Relaxed structures from a DFT study of AlH(dmap) adsorbed on Al-terminated Ni2Al3(10-11)

They can include metastable forms and reference structures, such as a clean host or a free molecule. Learned potentials proposed many of the starting structures, and made any amorphous part.

A slab (Al61C5H13NNi30O), relaxed in rev-vdW-DF2 with the first 50 atoms held:
111
Lattice="11.7163 0 0 -5.5533 10.3166 0 0 0 27.5" pbc="T T F"
Al 5.361 1.13 6
Al 1.908 3.193 6
Al -1.546 5.256 6
Al 6.716 7.32 6
Al 3.262 9.383 6
Al 2.685 0.572 6.107
Al 8.154 1.882 6.054
Al -0.769 2.635 6.107
Al 4.7 3.946 6.054
Al 7.493 4.698 6.107
Al 1.246 6.009 6.054
Al 4.039 6.762 6.107
Al -2.208 8.072 6.054
Al 0.585 8.825 6.107
Al 6.055 10.136 6.054
Ni 9.837 0.777 7.418
Ni 6.383 2.841 7.418
Ni 2.929 4.904 7.418
Ni -0.524 6.967 7.418
Ni -3.978 9.031 7.418
Ni 7.162 0.221 7.528
Ni 3.708 2.284 7.528
Ni 0.254 4.348 7.528
Ni -3.2 6.411 7.528
Ni 5.063 8.474 7.528
Al 2.598 0.427 8.839
Al -0.856 2.49 8.839
Al 7.407 4.553 8.839
Al 3.953 6.617 8.839
Al 0.499 8.68 8.839
Al 5.391 1.179 8.892
Al 8.184 1.932 8.946
Al 1.937 3.243 8.892
Al 4.73 3.995 8.946
Al -1.517 5.306 8.892
Al 1.276 6.059 8.946
Al 6.746 7.369 8.892
Al -2.178 8.122 8.946
Al 3.292 9.433 8.892
Al 6.085 10.185 8.946
Ni 7.074 0.074 10.257
Ni 3.62 2.138 10.257
Ni 0.166 4.201 10.257
Ni -3.287 6.264 10.257
Ni 4.975 8.328 10.257
Ni 0.945 1.582 10.366
Ni 9.207 3.645 10.366
Ni 5.753 5.708 10.366
Ni 2.299 7.771 10.366
Ni -1.155 9.835 10.366
Al 8.1 1.802 11.631
Al 4.649 3.868 11.64
Al 6.013 10.045 11.64
Al 2.619 0.441 11.711
Al -0.837 2.529 11.718
Al 7.423 4.581 11.715
Al -1.49 5.368 11.746
Al 1.173 5.91 11.717
Al 3.974 6.654 11.73
Al -2.252 7.979 11.686
Al 0.493 8.68 11.703
Al 3.322 9.478 11.746
Al 5.411 1.229 11.764
Al 1.974 3.277 11.751
Al 6.773 7.415 11.758
Ni 9.901 0.861 13.243
Ni 0.839 1.406 13.151
Ni 9.084 3.43 13.184
Ni 2.966 4.981 13.241
Ni 5.647 5.528 13.191
Ni 2.198 7.607 13.17
Ni -1.262 9.662 13.216
Ni 6.436 2.949 13.267
Ni -0.457 7.082 13.334
Ni -3.904 9.098 13.287
Al 7.944 1.516 14.383
Al 1.85 3.197 14.443
Al 4.529 3.712 14.421
Al -1.483 5.181 14.395
Al 6.669 7.313 14.444
Al 3.361 9.318 14.426
Al 5.946 9.92 14.423
Al 2.701 0.655 14.46
Al 5.292 1.177 14.455
Al -0.744 2.657 14.495
Al 7.583 4.809 14.464
Al 4.039 6.76 14.53
Al 0.705 9.009 14.466
Al -2.366 7.839 14.581
Al 1.259 5.818 14.674
H 0.637 8.663 16.214
Al -0.104 7.109 16.288
O -1.838 7.824 16.411
H -4.267 8.923 17.111
H -3.13 6.81 17.666
C -2.537 7.747 17.663
H -2.907 9.878 17.765
C -3.464 8.932 17.862
H -1.676 5.152 17.956
H 0.038 4.72 18.129
N -0.363 6.783 18.339
C -0.759 5.365 18.523
H 1.68 6.402 18.678
C -1.449 7.712 18.739
H -1.005 8.718 18.816
H 1.188 8.1 18.914
H -3.929 8.89 18.859
C 0.889 7.055 19.074
H -0.926 5.155 19.594
H -1.865 7.434 19.725
H 0.756 6.867 20.153

A slab (Al61C5H13NNi30O), relaxed in rev-vdW-DF2 with the first 50 atoms held:
111
Lattice="11.7163 0 0 -5.5533 10.3166 0 0 0 27.5" pbc="T T F"
Al 5.361 1.13 6
Al 1.908 3.193 6
Al -1.546 5.256 6
Al 6.716 7.32 6
Al 3.262 9.383 6
Al 2.685 0.572 6.107
Al 8.154 1.882 6.054
Al -0.769 2.635 6.107
Al 4.7 3.946 6.054
Al 7.493 4.698 6.107
Al 1.246 6.009 6.054
Al 4.039 6.762 6.107
Al -2.208 8.072 6.054
Al 0.585 8.825 6.107
Al 6.055 10.136 6.054
Ni 9.837 0.777 7.418
Ni 6.383 2.841 7.418
Ni 2.929 4.904 7.418
Ni -0.524 6.967 7.418
Ni -3.978 9.031 7.418
Ni 7.162 0.221 7.528
Ni 3.708 2.284 7.528
Ni 0.254 4.348 7.528
Ni -3.2 6.411 7.528
Ni 5.063 8.474 7.528
Al 2.598 0.427 8.839
Al -0.856 2.49 8.839
Al 7.407 4.553 8.839
Al 3.953 6.617 8.839
Al 0.499 8.68 8.839
Al 5.391 1.179 8.892
Al 8.184 1.932 8.946
Al 1.937 3.243 8.892
Al 4.73 3.995 8.946
Al -1.517 5.306 8.892
Al 1.276 6.059 8.946
Al 6.746 7.369 8.892
Al -2.178 8.122 8.946
Al 3.292 9.433 8.892
Al 6.085 10.185 8.946
Ni 7.074 0.074 10.257
Ni 3.62 2.138 10.257
Ni 0.166 4.201 10.257
Ni -3.287 6.264 10.257
Ni 4.975 8.328 10.257
Ni 0.945 1.582 10.366
Ni 9.207 3.645 10.366
Ni 5.753 5.708 10.366
Ni 2.299 7.771 10.366
Ni -1.155 9.835 10.366
Al 8.1 1.803 11.631
Al 4.648 3.868 11.641
Al 6.014 10.046 11.64
Al 2.619 0.442 11.712
Al -0.836 2.529 11.717
Al 7.423 4.581 11.714
Al -1.49 5.367 11.747
Al 1.173 5.911 11.717
Al 3.973 6.654 11.73
Al -2.252 7.978 11.687
Al 0.493 8.68 11.702
Al 3.322 9.479 11.746
Al 5.412 1.229 11.763
Al 1.973 3.278 11.751
Al 6.773 7.415 11.758
Ni 9.902 0.862 13.244
Ni 0.84 1.407 13.152
Ni 9.084 3.43 13.183
Ni 2.965 4.983 13.243
Ni 5.648 5.529 13.19
Ni 2.198 7.607 13.17
Ni -1.261 9.663 13.215
Ni 6.436 2.95 13.267
Ni -0.457 7.082 13.334
Ni -3.903 9.097 13.287
Al 7.945 1.516 14.382
Al 1.852 3.197 14.444
Al 4.53 3.715 14.421
Al -1.486 5.185 14.398
Al 6.673 7.311 14.445
Al 3.362 9.319 14.425
Al 5.947 9.919 14.423
Al 2.701 0.654 14.462
Al 5.291 1.179 14.455
Al -0.743 2.66 14.494
Al 7.582 4.806 14.464
Al 4.04 6.762 14.53
Al 0.707 9.012 14.462
Al -2.362 7.843 14.586
Al 1.254 5.819 14.674
H 0.642 8.677 16.211
Al -0.094 7.121 16.296
O -1.834 7.826 16.416
H -4.28 8.887 17.112
H -3.101 6.802 17.688
C -2.527 7.751 17.672
H -2.939 9.874 17.756
C -3.476 8.919 17.862
H -1.627 5.17 18.006
H 0.094 4.768 18.179
N -0.337 6.828 18.353
C -0.711 5.408 18.565
H 1.714 6.484 18.686
C -1.435 7.748 18.743
H -1.005 8.761 18.802
H 1.197 8.178 18.897
H -3.939 8.875 18.86
C 0.916 7.131 19.076
H -0.87 5.215 19.64
H -1.841 7.48 19.736
H 0.791 6.959 20.159

A slab (Al61C5H13NNi30O), relaxed in rev-vdW-DF2 with the first 50 atoms held:
111
Lattice="11.7163 0 0 -5.5533 10.3166 0 0 0 27.5" pbc="T T F"
Al 5.361 1.13 6
Al 1.908 3.193 6
Al -1.546 5.256 6
Al 6.716 7.32 6
Al 3.262 9.383 6
Al 2.685 0.572 6.107
Al 8.154 1.882 6.054
Al -0.769 2.635 6.107
Al 4.7 3.946 6.054
Al 7.493 4.698 6.107
Al 1.246 6.009 6.054
Al 4.039 6.762 6.107
Al -2.208 8.072 6.054
Al 0.585 8.825 6.107
Al 6.055 10.136 6.054
Ni 9.837 0.777 7.418
Ni 6.383 2.841 7.418
Ni 2.929 4.904 7.418
Ni -0.524 6.967 7.418
Ni -3.978 9.031 7.418
Ni 7.162 0.221 7.528
Ni 3.708 2.284 7.528
Ni 0.254 4.348 7.528
Ni -3.2 6.411 7.528
Ni 5.063 8.474 7.528
Al 2.598 0.427 8.839
Al -0.856 2.49 8.839
Al 7.407 4.553 8.839
Al 3.953 6.617 8.839
Al 0.499 8.68 8.839
Al 5.391 1.179 8.892
Al 8.184 1.932 8.946
Al 1.937 3.243 8.892
Al 4.73 3.995 8.946
Al -1.517 5.306 8.892
Al 1.276 6.059 8.946
Al 6.746 7.369 8.892
Al -2.178 8.122 8.946
Al 3.292 9.433 8.892
Al 6.085 10.185 8.946
Ni 7.074 0.074 10.257
Ni 3.62 2.138 10.257
Ni 0.166 4.201 10.257
Ni -3.287 6.264 10.257
Ni 4.975 8.328 10.257
Ni 0.945 1.582 10.366
Ni 9.207 3.645 10.366
Ni 5.753 5.708 10.366
Ni 2.299 7.771 10.366
Ni -1.155 9.835 10.366
Al 8.118 1.79 11.641
Al 4.647 3.867 11.621
Al 1.197 5.923 11.633
Al -2.263 7.997 11.63
Al 2.617 0.445 11.704
Al -0.854 2.509 11.71
Al 7.411 4.575 11.707
Al 3.979 6.66 11.748
Al 0.514 8.693 11.708
Al 5.994 10.036 11.672
Al 5.419 1.22 11.763
Al 1.957 3.276 11.759
Al -1.497 5.347 11.765
Al 6.781 7.402 11.779
Al 3.306 9.468 11.808
Ni 0.851 1.427 13.15
Ni 9.081 3.49 13.177
Ni 2.946 4.943 13.227
Ni 5.606 5.514 13.206
Ni 2.202 7.557 13.215
Ni -3.937 9.145 13.242
Ni -1.239 9.646 13.175
Ni 9.916 0.842 13.271
Ni 6.456 2.908 13.253
Ni -0.506 7.052 13.252
Al 4.513 3.586 14.348
Al 8.047 1.634 14.426
Al 1.039 5.711 14.389
Al -2.417 7.816 14.399
Al 2.761 0.641 14.458
Al 5.418 1.067 14.461
Al -0.76 2.709 14.466
Al 1.869 3.16 14.48
Al 7.494 4.8 14.469
Al -1.599 5.255 14.473
Al 6.61 7.373 14.466
Al 0.627 8.837 14.471
Al 3.933 6.569 14.614
Al 3.257 9.361 14.553
Al 6.053 10.101 14.609
Al 4.908 8.425 16.292
H 5.932 9.995 16.333
O 3.979 6.728 16.515
H 3.504 4.09 17.1
H 5.553 5.524 17.147
C 4.586 5.917 17.53
H 7.271 6.999 17.642
H -4.2 8.755 17.788
C 3.686 4.769 17.946
C 7.021 7.885 18.24
N 5.548 8.104 18.23
H 2.712 5.149 18.292
C 4.829 6.879 18.694
H 5.767 10.145 18.726
H 4.153 4.183 18.754
H 4.147 9.467 19.048
H 3.846 7.197 19.075
C 5.225 9.265 19.096
H 7.369 7.753 19.28
H 5.391 6.402 19.516
H 5.52 9.059 20.139

A slab (Al61C5H13NNi30O), relaxed in rev-vdW-DF2 with the first 50 atoms held:
111
Lattice="11.7163 0 0 -5.5533 10.3166 0 0 0 27.5" pbc="T T F"
Al 5.361 1.13 6
Al 1.908 3.193 6
Al -1.546 5.256 6
Al 6.716 7.32 6
Al 3.262 9.383 6
Al 2.685 0.572 6.107
Al 8.154 1.882 6.054
Al -0.769 2.635 6.107
Al 4.7 3.946 6.054
Al 7.493 4.698 6.107
Al 1.246 6.009 6.054
Al 4.039 6.762 6.107
Al -2.208 8.072 6.054
Al 0.585 8.825 6.107
Al 6.055 10.136 6.054
Ni 9.837 0.777 7.418
Ni 6.383 2.841 7.418
Ni 2.929 4.904 7.418
Ni -0.524 6.967 7.418
Ni -3.978 9.031 7.418
Ni 7.162 0.221 7.528
Ni 3.708 2.284 7.528
Ni 0.254 4.348 7.528
Ni -3.2 6.411 7.528
Ni 5.063 8.474 7.528
Al 2.598 0.427 8.839
Al -0.856 2.49 8.839
Al 7.407 4.553 8.839
Al 3.953 6.617 8.839
Al 0.499 8.68 8.839
Al 5.391 1.179 8.892
Al 8.184 1.932 8.946
Al 1.937 3.243 8.892
Al 4.73 3.995 8.946
Al -1.517 5.306 8.892
Al 1.276 6.059 8.946
Al 6.746 7.369 8.892
Al -2.178 8.122 8.946
Al 3.292 9.433 8.892
Al 6.085 10.185 8.946
Ni 7.074 0.074 10.257
Ni 3.62 2.138 10.257
Ni 0.166 4.201 10.257
Ni -3.287 6.264 10.257
Ni 4.975 8.328 10.257
Ni 0.945 1.582 10.366
Ni 9.207 3.645 10.366
Ni 5.753 5.708 10.366
Ni 2.299 7.771 10.366
Ni -1.155 9.835 10.366
Al 4.659 3.862 11.641
Al 1.201 5.924 11.632
Al -2.267 7.998 11.642
Al 2.605 0.457 11.724
Al 8.1 1.775 11.708
Al -0.858 2.477 11.689
Al 7.429 4.588 11.73
Al -1.492 5.356 11.749
Al 3.971 6.648 11.717
Al 0.521 8.713 11.715
Al 3.332 9.488 11.736
Al 5.993 10.049 11.692
Al 5.407 1.228 11.755
Al 1.97 3.283 11.763
Al 6.775 7.416 11.758
Ni 0.847 1.408 13.212
Ni 9.106 3.478 13.169
Ni 5.646 5.532 13.187
Ni -0.482 7.07 13.247
Ni 2.17 7.56 13.187
Ni -1.257 9.661 13.164
Ni 9.901 0.885 13.308
Ni 6.448 2.907 13.261
Ni 3 4.997 13.26
Ni -3.969 9.137 13.307
Al 5.389 1.091 14.448
Al -0.661 2.83 14.424
Al 4.582 3.691 14.421
Al -1.647 5.315 14.43
Al 1.02 5.643 14.38
Al 6.693 7.303 14.441
Al -2.36 7.867 14.419
Al 3.208 9.387 14.384
Al 2.745 0.62 14.487
Al 1.991 3.151 14.456
Al 7.498 4.719 14.524
Al 4.076 6.86 14.474
Al 0.614 8.873 14.485
Al 5.924 9.951 14.624
Al 8.007 1.76 14.664
H -0.856 2.644 16.14
Al 9.754 1.35 16.398
O 11.119 0.056 16.469
H -3.835 8.988 17.044
H 0.913 0.948 17.577
C 0.21 0.093 17.664
H 6.482 8.257 17.871
C -4.559 9.127 17.86
H -0.061 2.831 18.376
N 10.038 1.457 18.497
H -1.673 3.572 18.472
C 10.938 0.315 18.807
C -1.047 2.751 18.849
H -4.001 9.165 18.808
H 8.246 0.4 18.888
H 8.097 2.172 18.913
H 4.76 9.728 18.89
C 8.741 1.33 19.198
H 11.455 0.476 19.771
H -0.944 2.835 19.945
H 8.891 1.328 20.291

A slab (Al61C5H13NNi30O), relaxed in rev-vdW-DF2 with the first 50 atoms held:
111
Lattice="11.7163 0 0 -5.5533 10.3166 0 0 0 27.5" pbc="T T F"
Al 5.361 1.13 6
Al 1.908 3.193 6
Al -1.546 5.256 6
Al 6.716 7.32 6
Al 3.262 9.383 6
Al 2.685 0.572 6.108
Al 8.154 1.882 6.054
Al -0.769 2.635 6.108
Al 4.7 3.946 6.054
Al 7.493 4.698 6.108
Al 1.246 6.009 6.054
Al 4.039 6.762 6.108
Al -2.208 8.072 6.054
Al 0.585 8.825 6.108
Al 6.055 10.136 6.054
Ni 9.837 0.777 7.418
Ni 6.383 2.841 7.418
Ni 2.929 4.904 7.418
Ni -0.524 6.967 7.418
Ni -3.978 9.031 7.418
Ni 7.162 0.221 7.528
Ni 3.708 2.284 7.528
Ni 0.254 4.348 7.528
Ni -3.2 6.411 7.528
Ni 5.063 8.474 7.528
Al 2.598 0.427 8.839
Al -0.856 2.49 8.839
Al 7.407 4.553 8.839
Al 3.953 6.617 8.839
Al 0.499 8.68 8.839
Al 5.391 1.179 8.892
Al 8.184 1.932 8.946
Al 1.937 3.243 8.892
Al 4.73 3.995 8.946
Al -1.517 5.306 8.892
Al 1.276 6.059 8.946
Al 6.746 7.369 8.892
Al -2.178 8.122 8.946
Al 3.292 9.433 8.892
Al 6.085 10.185 8.946
Ni 7.074 0.074 10.257
Ni 3.62 2.138 10.257
Ni 0.166 4.201 10.257
Ni -3.287 6.264 10.257
Ni 4.975 8.328 10.257
Ni 0.945 1.582 10.366
Ni 9.207 3.645 10.366
Ni 5.753 5.708 10.366
Ni 2.299 7.771 10.366
Ni -1.155 9.835 10.366
Al 8.1 1.8 11.64
Al -2.252 7.978 11.638
Al 6.004 10.058 11.627
Al 2.614 0.457 11.711
Al -0.845 2.509 11.706
Al 4.62 3.868 11.686
Al 7.423 4.603 11.737
Al 1.205 5.92 11.663
Al 3.956 6.628 11.726
Al 6.775 7.418 11.744
Al 0.532 8.703 11.718
Al 3.316 9.485 11.75
Al 5.417 1.219 11.751
Al 1.963 3.286 11.804
Al -1.491 5.347 11.753
Ni -1.247 9.656 13.126
Ni 0.815 1.357 13.206
Ni 6.427 2.909 13.217
Ni 9.084 3.474 13.166
Ni 5.644 5.548 13.185
Ni -0.482 7.046 13.238
Ni 2.197 7.577 13.223
Ni -3.914 9.115 13.241
Ni 9.887 0.885 13.264
Ni 2.969 5.026 13.333
Al 5.346 1.101 14.444
Al 8.004 1.68 14.44
Al -0.713 2.782 14.436
Al -1.667 5.286 14.441
Al 6.852 7.235 14.418
Al -2.295 7.902 14.449
Al 3.154 9.441 14.42
Al 5.815 9.717 14.356
Al 2.747 0.585 14.48
Al 1.914 3.071 14.518
Al 4.631 3.697 14.526
Al 0.982 5.733 14.512
Al 4.177 6.96 14.541
Al 0.579 8.851 14.491
Al 7.454 4.656 14.556
Al 2.889 4.888 16.111
H 1.35 5.753 16.247
O 3.85 6.466 16.347
H 5.26 8.652 17.25
C 4.43 6.694 17.641
H 5.433 6.221 17.658
H 5.155 4.02 17.934
H 3.589 8.677 17.872
H 3.964 2.707 17.996
C 4.565 8.173 17.954
N 3.134 4.643 18.169
H 1.635 3.177 18.389
C 4.234 3.681 18.426
H 1.071 4.857 18.583
C 3.489 6.01 18.637
H 2.555 6.593 18.679
C 1.889 4.161 18.808
H 4.957 8.309 18.975
H 4.401 3.584 19.513
H 3.93 5.973 19.649
H 2.022 4.076 19.9
